DFT results

## Sn2Rh3Ba (P6/mmm)
DFT-LDA results
remark: doubtful: the k-mesh, or the interpolation on it, may be too coarse
electronic density of states near the Fermi level (within about 0.2 eV): 0.330 states/eV per atom

## PtLa2Te (R-3m)
r2SCAN meta-GGA results
electronic density of states near the Fermi level (within about 0.2 eV): 0.553 states/eV per atom
average vF: 2.856 10⁵ m/s

## AlV3Nb2 (R-3m), under biaxial strain of -2.4% in the (11-20) plane
r2SCAN+SOC results
electronic density of states near the Fermi level (within about 0.2 eV): 0.989 states/eV per atom
strain energy Es: 15.03 meV atom⁻¹
direction-averaged in-plane stress σip (positive for tension): -6.956 GPa

## Sn5C3Ge2 (I-4m2)
DFT (PBEsol) results
electronic density of states near the Fermi level (within about 0.2 eV): 0.172 states/eV per atom

## Li8Al (I4/mmm)
r2SCAN+rVV10 results
remark: doubtful
electronic density of states near the Fermi level (within about 0.2 eV): 0.375 states/eV per atom

## TiAlC2 (P4/mmm)
r2SCAN-L results
electronic density of states near the Fermi level (within about 0.2 eV): 0.543 states/eV per atom
average vF: 4.213 10⁵ m/s

## Sn3TeS2Se3 (P3m1)
LDA (VWN) results
electronic density of states near the Fermi level (within about 0.2 eV): 0.168 states/eV per atom

## InAg2Au (I4/mmm)
DFT (PBEsol) results
electronic density of states near the Fermi level (within about 0.2 eV): 0.300 states/eV per atom
average vF: 11.40 10⁵ m/s
G_VRH: 26.94 GPa
polycrystalline Young's modulus (Hill): 74.99 GPa
stiffness matrix element C11: 135.8 GPa
stiffness matrix element C12: 114.9 GPa

## Ir2Zr2La (I4/mmm), external pressure of 3 GPa
optB88-vdW results
electronic density of states near the Fermi level (within about 0.2 eV): 0.742 states/eV per atom

## sudovikovite (PtSe2)
r2SCAN meta-GGA results
electronic density of states near the Fermi level (within about 0.2 eV): 0.133 states/eV per atom

## AlInCu2Pt2Ti2 (P-4m2)
LDA (VWN) results
electronic density of states near the Fermi level (within about 0.2 eV): 0.445 states/eV per atom

## Zn3Cu2 (R-3m), using the Pd2Zn3 cell parameters
DFT (PBEsol) results
electronic density of states near the Fermi level (within about 0.2 eV): 0.235 states/eV per atom

## MoAs (P-6m2), using the MoP cell parameters
DFT-LDA results
electronic density of states near the Fermi level (within about 0.2 eV): 0.380 states/eV per atom
average vF: 6.318 10⁵ m/s

## ZnPt4La (F-43m)
HSE06 hybrid DFT results
electronic density of states near the Fermi level (within about 0.2 eV): 0.294 states/eV per atom

## BiHfZn (P4/nmm)
r2SCAN meta-GGA results
electronic density of states near the Fermi level (within about 0.2 eV): 0.416 states/eV per atom

## ZnLaSi (I4_1md)
DFT (PBEsol) results
electronic density of states near the Fermi level (within about 0.2 eV): 0.746 states/eV per atom
G_VRH: 58.84 GPa
polycrystalline Young's modulus (Hill): 142.6 GPa
stiffness matrix element C11: 143.3 GPa
stiffness matrix element C12: 50.84 GPa
stiffness matrix element C13: 44.80 GPa